Computed values

According to transition-state theory on HSE06-D3(BJ)//r2SCAN+rVV10, Mo(CO)6 adsorbed on a full inhibitor layer of acetic acid (bound by AcOH + OH* → C2H3O2* + H2O; 3.4 per nm²) on a-SiO2 slab with 4.1 surface OH per nm² (1.45 nm² cell, gas at 10 Pa) (remark: not checked against measurements; one patch of a glass that a learned potential made; the slab has a lower form; with estimated vibrations) has a base-10 logarithm of the equilibrium fractional coverage of the intact adsorbate at 250 °C, without reactions of -6.3.
According to GGA-PBEsol, the (Cl_S–C_S) defect complex in 2H-MoS2 (2H polytype, at the measured lattice, charge -1, C3v symmetry, local vibrational mode: the 2nd highest of 2) has a wave number within the harmonic approximation of 601 cm-1.
According to non-spin-polarized r2SCAN+rVV10//rev-vdW-DF2 in VASP, the SiHCl2* → SiCl2* + H* reaction on ZrSi2(021) (remark: the same calculation in rev-vdW-DF2 missed its lab check; these minima needn't be the lowest) has a forward reaction barrier relative to the local minimum directly before the TS of 0.141 eV and a transition-state energy relative to the local minimum just after it on the reaction path of 0.126 eV.
According to r2SCAN+rVV10//rev-vdW-DF2, the dissociation of adsorbed CH3CH2CH3 into adsorbed CH3CH2CH2 and H on Mo(110) (remark: the same calculation in rev-vdW-DF2 missed its lab check) has an Ea from the adsorbed reactant of 0.70 eV and an ETS relative to the gas-phase reactant of 0.24 eV.